| formula | symmetry | system | theory | remark | result |
|---|---|---|---|---|---|
| Re2SSe3 | P-1 | nanosheet, 1 layer | optB88-vdW | doubtful: it includes the strain energy of another functional's geometry | formation enthalpy -0.4 eV per atom |
| Hf5ZrC4N2 | P3m1 | P-for-C substitution (site 1 of 4), 1 in 16 | GGA-PBEsol | - | energy of substitution 1.5 eV |